DFT results

* gas-phase abstraction by CH₃ from the ruthenium complex Ru(cymene)(chd), yielding Ru(cyclo[C(CH(CH₂)(CH₃))CHCHC(CH₃)CHCH])(chd) and CH₄, chd: 1,3-cyclohexadiene, cymene: p-cymene: r2SCAN-D4//ωB97X-D3(BJ) (remark: the same calculation in ωB97M-V missed its lab check on transition metals' reaction enthalpies) reaction enthalpy at 298 K -18.1 kJ/mol
* a single In adatom on β-Si3N4(10-10) with 4.5 NH2 and 4.5 NH per nm², unreacted with the surface: r2SCAN+rVV10 (remark: this method missed its lab check) binding energy against the free atom (positive if bound) 0.88 eV
* an O vacancy with added F near the interface of SiO2 on the polar faces of GaN, 1.4 Å into the amorphous SiO2 from interface 2, the N face, (000-1), of GaN against SiO2: HISS (remark: one site in one model; one charge is only metastable; the same calculation in HSE06 missed its lab check) transition level above valence band of GaN (+1/0) 4.32 eV
* Co(0001) with 4.8 Cl per nm² on its terrace, etch step *CoCl + *Cl → CoCl2(g) (the Co is an adatom, and takes Cl from the terrace), 0.84 nm² cell: RPBE//r2SCAN+rVV10 (remark: not checked against measurements; a lower path may exist; the open-shell product is less sure; the saddle may be that of another motion) overall barrier (largest rise from any state to a later one, desorption included) 1.68 eV
* adsorbed Nb 5-mer on clean rutile-type TiO₂(110): r2SCAN+rVV10 (remark: depends on the slab's thickness; this method missed its lab check; reactions weren't searched for, so a lower one may exist) energy of a form that breaks surface bonds, relative to the lowest intact form -1.01 eV
* Mn adatom on a freestanding 2H-WSe₂ monolayer: rev-vdW-DF2 (remark: such values missed their lab check) transition level above valence band (+1/0) 0.78 eV, transition level below conduction band (+1/0) 0.82 eV, transition level relative to the vacuum level (+1/0) -4.53 eV
* MoF₆ on hydroxylated β-Ga₂O₃(010) with 5.8 nm⁻² terminal and 5.8 nm⁻² bridging OH, intact molecule, surface coverage 0.73 nm^-2: HSE06-D3//r2SCAN+rVV10 (remark: not checked against measurements; at best metastable, as a reacted form is lower in r2SCAN+rVV10; a bond of the surface opens) adsorption energy (negative if bound) -1.18 eV
* amorphous Ga-Zn oxide (Ga:Zn = 1:5), O atom (bonded to 4 Zn; 2.92 Å from the defect) at interstitial H (charge -1; as a hydroxyl; nearest metals Zn at 2.3 Å, Zn at 2.4 Å, Zn at 2.6 Å, Ga at 2.6 Å and Zn at 2.6 Å): HSE06 on r2SCAN geometries (remark: such values missed their lab check; a learned potential made the glass; metals trap two of the electrons, and in HSE06 such forms are almost never as stable as charge +1; includes a lasting rearrangement of the glass) quadrupole coupling C_Q of ¹⁷O -1.66 MHz